Simulation summary

Calculations on AlSc2 in P63/mmc, No. 194 with DFT-PBE yield a volume of 21.3 A^3/atom.